Simulation summary

Calculations on Sr3HgSnS4F4 (space group C2221) with r2SCAN yield a shear modulus G of 20 GPa and an E-modulus of 52 GPa. Calculations on Sr4PaN4 (space group C2/m) with r²SCAN+rVV10 yield an atomic volume of 20 Å³ per atom.